Calculated properties

r2SCAN+rVV10 run on C12H14I2N2 (P21/c) finished: occupation n_2p per C atom = 2.7, C 2p-band center vs. VBM (occupied states) = -5.79 eV, occupation n_1s per H atom = 0.6, H 1s-band center vs. VBM (occupied states) = -6.29 eV, occupation n_2p per N atom = 2.4, N 2p-band center vs. VBM (occupied states) = -6.55 eV
r2SCAN run on V2FeRh (Pmma) finished: worst-axis ρ0λ = 90.7 ×10⁻¹⁶ Ω m²